Simulation summary

With DFT-r2SCAN, we obtain for Na3LiZnTeO6 in C2 a 3d orbital population per Zn atom (occupied states) of 9.9, a mean energy of the filled zinc 3d states measured from the valence band edge of -4.04 eV, a 5s orbital population per Te atom (occupied states) of 0.7, a mean energy of the filled tellurium 5s states measured from the valence band edge of -8.98 eV, a 5p orbital population per Te atom (occupied states) of 1.3 and a mean energy of the filled tellurium 5p states measured from the valence band edge of -5.01 eV.
With DFT-r2SCAN, we obtain for triclinic intermetallic YZn₂Ga₃ in P-1 a 4d orbital population per Y atom (occupied states) of 2.1, a barycentre of the filled part of the Y 4d band referenced to the Fermi energy of -2.40 eV, a 3d orbital population per Zn atom (occupied states) of 9.9, a barycentre of the filled part of the Zn 3d band referenced to the Fermi energy of -7.74 eV, a 4s orbital population per Ga atom (occupied states) of 1.2 and a barycentre of the filled part of the Ga 4s band referenced to the Fermi energy of -6.72 eV.
With r2SCAN+rVV10, we obtain for triclinic C₁₄H₁₀N₂O₉Re₂ in P-1 a 2p orbital population per N atom (occupied states) of 3.6, a mean energy of the filled nitrogen 2p states measured from the valence band edge of -5.43 eV, a 1s orbital population per H atom (occupied states) of 0.7, a mean energy of the filled hydrogen 1s states measured from the valence band edge of -5.65 eV, a 5d orbital population per Re atom (occupied states) of 5.9 and a mean energy of the filled rhenium 5d states measured from the valence band edge of -2.61 eV.
With r2SCAN+rVV10, we obtain for orthorhombic cesium tantalum sulfide Cs₃TaS₄ in Pnma a 5p orbital population per Cs atom (occupied states) of 6.0, a mean energy of the filled cesium 5p states measured from the valence band edge of -7.32 eV, a 5d orbital population per Ta atom (occupied states) of 3.7, a 3p orbital population per S atom (occupied states) of 4.9 and a mean energy of the filled sulfur 3p states measured from the valence band edge of -1.19 eV.